Calculated properties

tetragonal MoVCu2Ge4 (P4mm) / OFR2 / near-Fermi-level density of states (DOS, window half-width ≈ 0.2 eV): 0.419 states/eV per atom